Calculated properties

With HSE06-D3(BJ)//r2SCAN+rVV10, we obtain for the reaction Mo(CO)6 → Mo(CO)5* + CO on methylated amorphous SiO2 (a model of SiOCH), with 2.8 Si-CH3 and 1.4 OH per nm² (1.45 nm² cell) (remark: r2SCAN+rVV10 missed its lab check on barriers; one patch of a glass that a learned potential made; the slab may have a lower form) an energy barrier with respect to the adsorbed state of 1.35 eV and a ΔE‡ relative to the separated reactants of 0.64 eV.